We ran HISS on a silicon vacancy next to silicon-site boron in zinc blende SiGe (ordered-alloy cell, N↑ − N↓ equivalent to 1 μB with defect charge 0 and 2 μB with defect charge -1) (remark: the spin is unsure; such values missed their lab check) and found that its vertical photoluminescence energy for electron capture at charge 0 is 0.68 eV, its optical ionization energy (vertical) for electron detrapping from charge -1 is 0.93 eV, its vertical luminescence energy for valence-band hole capture, initial defect charge -1 is 0.42 eV and its vertical hole photoionization energy of the defect in charge state 0 is 0.67 eV.

We ran r²SCAN on an arsenic vacancy next to arsenic-site selenium in ZB GaAs (total magnetic moment 0 μB for q = +2 and 1 μB for q = +1) (remark: one charge is never the lowest (negative U); the pair isn't bound at some charges; such energies were too low in their lab check) and found that its vertical photoluminescence energy for electron capture at charge +2 is 0.12 eV and its vertical hole photoionization energy of the defect in charge state +2 is 0.84 eV.

When an oxygen vacancy next to an oxygen vacancy in α-quartz SiO₂ (P3₂21) (overall spin moment 1 μB when the defect charge is +1, 0 μB when it is 0, metastable arrangement when it is +1) is calculated with HISS (remark: one charge is never the lowest (negative U); such values missed their lab check), the vertical photoluminescence energy for electron capture at charge +1 is 4.33 eV, the optical ionization energy (vertical) for electron detrapping from charge 0 is 8.57 eV, the vertical luminescence energy for valence-band hole capture, initial defect charge 0 is 0.41 eV and the vertical hole photoionization energy of the defect in charge state +1 is 4.64 eV.

We ran HISS on hydrogen in an interstitial position next to hafnium-site magnesium in Hf1 O4 Zr1 (Pc) (total magnetic moment 1 μB for q = -2 and 0 μB for q = -3) (remark: one charge is never the lowest (negative U); the pair isn't bound at some charges; the host also self-traps holes; such values missed their lab check) and found that its vertical luminescence energy for valence-band hole capture, initial defect charge -3 is 1.28 eV.